According to OFR2, GaAlFe₄Zr₄ (space group C2/m) has a formation energy of -0.31 eV per atom.
According to DFT (r2SCAN), Ga7P3As3Sb (space group R3m) has a volume of 22.5 Å³ per atom.
At the SevenNet-0+D3(BJ) (machine-learned potential) level, Ta₂YLaO₈ (space group P2) (-1.2% biaxial strain in the (001) plane) shows an energy relative to the unstrained cell of 2.530 meV/atom and a mean in-plane stress, positive in tension of -2.604 GPa.
At the DFT (r2SCAN) level, Ti2PtNiGe2 (space group R3m) (+2% uniaxial strain along [0001]) (remark: doubtful) shows a mean electronic relative permittivity of 19.45 and a long-wavelength refractive index (mean over directions) of 4.410.